Computed values

non-crystalline In-Ga oxide of metal composition In:Ga = 1:5, hydroxyl's H at interstitial H (charge -1; with two electrons trapped on metals)
functional: LAK on r²SCAN geometries
remark: such values missed their lab check, which had only other elements; a learned potential made the glass; some sites may ionize in a larger cell; some sites aren't minima in HSE06; most sites include a lasting rearrangement of the glass; most sites are probably less stable than at charge +1
absolute ²H quadrupole coupling constant C_Q, averaged over the 12 sites where the attached O is coordinated by 1 In and 1 Ga: 0.243 MHz
absolute ²H quadrupole coupling constant C_Q, averaged over the 3 sites where the attached O is coordinated by 1 In and 2 Ga: 0.283 MHz

amorphous 4:1:1 indium-gallium-zinc oxide, hydroxyl's H at interstitial H (charge +1)
functional: DFT-r2SCAN
remark: such values missed their lab check, which had only other elements; a learned potential made the glass; some sites aren't minima in HSE06; some sites include a lasting rearrangement of the glass
absolute ²H quadrupole coupling constant C_Q, averaged over the 6 sites where the attached O is coordinated by 2 In and 1 Zn: 0.217 MHz
mean magnitude of the nuclear quadrupole coupling constant C_Q of ²H over the 11 sites whose O is bonded to 3 In: 0.246 MHz

amorphous 3:1:1 indium-gallium-zinc oxide, H on metal at an O vacancy holding one H (charge -1; with two electrons trapped on metals)
functional: HSE06 on r²SCAN geometries
remark: such values missed their lab check, which had only other elements; a learned potential made the glass; most sites may ionize in a larger cell; some sites aren't minima in HSE06; some sites include a lasting rearrangement of the glass; most sites are probably less stable than at charge +1
average absolute quadrupolar coupling constant C_Q of H-2, 12 sites bonded to 1 In and 1 Zn: 0.068 MHz

amorphous 10:1:1 indium-gallium-zinc oxide, hydroxyl's H at interstitial H (charge -1; with two electrons trapped on metals)
functional: DFT-r2SCAN
remark: such values missed their lab check, which had only other elements; a learned potential made the glass; most sites may ionize in a larger cell; some sites aren't minima in HSE06; most sites include a lasting rearrangement of the glass; most sites are probably less stable than at charge +1
absolute ²H quadrupole coupling constant C_Q, averaged over the 8 sites where the attached O is coordinated by 2 In and 1 Zn: 0.248 MHz
mean magnitude of the nuclear quadrupole coupling constant C_Q of ²H over the 10 sites whose O is bonded to 3 In: 0.251 MHz

amorphous In<sub>2</sub>O<sub>3</sub> (a-In<sub>2</sub>O<sub>3</sub>), hydroxyl's H at an O vacancy holding two H (charge +2)
functional: LAK on r²SCAN geometries
remark: such values missed their lab check, which had only other elements; a learned potential made the glass
²H C_Q magnitude (mean of 7 sites): 0.258 MHz
lowest absolute value of C_Q(²H) across 7 sites: 0.219 MHz
maximum magnitude of the ²H quadrupolar coupling constant C_Q over 7 sites: 0.289 MHz
1σ scatter of absolute ²H C_Q values over 7 sites: 0.026 MHz

amorphous 1:1:2 indium-gallium-zinc oxide, H on metal at interstitial H (charge -1)
functional: LAK on r²SCAN geometries
remark: such values missed their lab check, which had only other elements; a learned potential made the glass; some sites include a lasting rearrangement of the glass; most sites probably have a lower form
average absolute quadrupolar coupling constant C_Q of H-2, 10 sites bonded to 1 In and 1 Zn: 0.064 MHz
²H NQCC magnitude abs(C_Q), averaged over the 7 sites where it is bonded to 2 Zn: 0.046 MHz

non-crystalline Ga-Zn oxide of metal composition Ga:Zn = 5:1, H on metal at an O vacancy holding one H (charge +1)
functional: LAK on r²SCAN geometries
remark: such values missed their lab check, which had only other elements; a learned potential made the glass; some sites include a lasting rearrangement of the glass
²H C_Q magnitude (mean of 24 sites): 0.084 MHz
lowest absolute value of C_Q(²H) across 24 sites: 0.063 MHz
maximum magnitude of the ²H quadrupolar coupling constant C_Q over 24 sites: 0.110 MHz
1σ scatter of absolute ²H C_Q values over 24 sites: 0.013 MHz
²H NQCC magnitude abs(C_Q), averaged over the 7 sites where it is bonded to 1 Ga: 0.082 MHz
²H NQCC magnitude abs(C_Q), averaged over the 14 sites where it is bonded to 2 Ga: 0.085 MHz

amorphous 1:1:4 indium-gallium-zinc oxide, hydroxyl's H at interstitial H (charge +1)
functional: LAK on r²SCAN geometries
remark: such values missed their lab check, which had only other elements; a learned potential made the glass; most sites include a lasting rearrangement of the glass
mean magnitude of the nuclear quadrupole coupling constant C_Q of ²H over the 5 sites whose O is bonded to 3 Zn: 0.237 MHz

non-crystalline Ga-Zn oxide of metal composition Ga:Zn = 1:5, hydroxyl's H at interstitial H (charge -1; with two electrons trapped on metals)
functional: LAK on r²SCAN geometries
remark: such values missed their lab check, which had only other elements; a learned potential made the glass; some sites may ionize in a larger cell; most sites include a lasting rearrangement of the glass; most sites are probably less stable than at charge +1
mean magnitude of the nuclear quadrupole coupling constant C_Q of ²H over the 20 sites whose O is bonded to 3 Zn: 0.242 MHz

non-crystalline In-Ga oxide of metal composition In:Ga = 1:1, H on metal at interstitial H (charge -1)
functional: LAK on r²SCAN geometries
remark: such values missed their lab check, which had only other elements; a learned potential made the glass; some sites include a lasting rearrangement of the glass; most sites probably have a lower form
²H C_Q magnitude (mean of 32 sites): 0.072 MHz
lowest absolute value of C_Q(²H) across 32 sites: 0.033 MHz
maximum magnitude of the ²H quadrupolar coupling constant C_Q over 32 sites: 0.109 MHz
1σ scatter of absolute ²H C_Q values over 32 sites: 0.022 MHz
²H NQCC magnitude abs(C_Q), averaged over the 3 sites where it is bonded to 2 Ga: 0.074 MHz
²H NQCC magnitude abs(C_Q), averaged over the 4 sites where it is bonded to 1 In: 0.059 MHz

amorphous 2:1:2 indium-gallium-zinc oxide, H on metal at interstitial H (charge -1)
functional: DFT-r2SCAN
remark: such values missed their lab check, which had only other elements; a learned potential made the glass; some sites aren't minima in HSE06; some sites include a lasting rearrangement of the glass; most sites probably have a lower form
average absolute quadrupolar coupling constant C_Q of H-2, 8 sites bonded to 1 In and 1 Zn: 0.053 MHz
²H NQCC magnitude abs(C_Q), averaged over the 5 sites where it is bonded to 2 Zn: 0.057 MHz

non-crystalline In-Zn oxide of metal composition In:Zn = 1:1, H on metal at an O vacancy holding one H (charge +1)
functional: LAK on r²SCAN geometries
remark: such values missed their lab check, which had only other elements; a learned potential made the glass; some sites aren't minima in HSE06; some sites include a lasting rearrangement of the glass
average absolute quadrupolar coupling constant C_Q of H-2, 6 sites bonded to 1 In and 1 Zn: 0.049 MHz
average absolute quadrupolar coupling constant C_Q of H-2, 3 sites bonded to 1 In and 2 Zn: 0.042 MHz

amorphous 2:1:1 indium-gallium-zinc oxide, hydroxyl's H at interstitial H (charge +1)
functional: DFT-r2SCAN
remark: such values missed their lab check, which had only other elements; a learned potential made the glass; some sites aren't minima in HSE06; some sites include a lasting rearrangement of the glass
absolute ²H quadrupole coupling constant C_Q, averaged over the 3 sites where the attached O is coordinated by 1 In and 2 Zn: 0.218 MHz

amorphous 2:1:3 indium-gallium-zinc oxide, H on metal at an O vacancy holding two H (charge 0)
functional: DFT-r2SCAN
remark: such values missed their lab check, which had only other elements; a learned potential made the glass
²H NQCC magnitude abs(C_Q), averaged over the 4 sites where it is bonded to 2 Zn: 0.065 MHz

amorphous Ga-Zn oxide (Ga:Zn = 1:2), H on metal at an O vacancy holding two H (charge 0)
functional: DFT-r2SCAN
remark: such values missed their lab check, which had only other elements; a learned potential made the glass; some sites include a lasting rearrangement of the glass
²H C_Q magnitude (mean of 14 sites): 0.066 MHz
lowest absolute value of C_Q(²H) across 14 sites: 0.042 MHz
maximum magnitude of the ²H quadrupolar coupling constant C_Q over 14 sites: 0.100 MHz
1σ scatter of absolute ²H C_Q values over 14 sites: 0.018 MHz
average absolute quadrupolar coupling constant C_Q of H-2, 6 sites bonded to 1 Ga and 1 Zn: 0.077 MHz
²H NQCC magnitude abs(C_Q), averaged over the 5 sites where it is bonded to 2 Zn: 0.051 MHz

non-crystalline In-Zn oxide of metal composition In:Zn = 2:1, H on metal at an O vacancy holding one H (charge +1)
functional: DFT-r2SCAN
remark: such values missed their lab check, which had only other elements; a learned potential made the glass; some sites aren't minima in HSE06; some sites include a lasting rearrangement of the glass
average absolute quadrupolar coupling constant C_Q of H-2, 5 sites bonded to 1 In and 1 Zn: 0.059 MHz